First-principles data

PtThBr [P4/nmm]; r2SCAN+rVV10; net moment 0.00 μB/atom
sodium selenite (Na2SeO3) [P6_3]; PBE; net moment 0.00 μB/atom
Li2MgS2 [P3m1]; HSE06; net moment 0.00 μB/atom
Mg2MnGe2 [Cmcm]; r2SCAN; net moment 0.00 μB/atom
KAgSe2 [Pmmm]; r2SCAN; net moment 0.00 μB/atom
Cs3Au(N3)2 [P4/nbm]; r2SCAN+rVV10; net moment 0.00 μB/atom
cesium bismuthide (Cs3Bi) [Fm-3m]; r2SCAN+rVV10; net moment 0.00 μB/atom
BaXeF8 [P1]; r2SCAN; net moment 0.00 μB/atom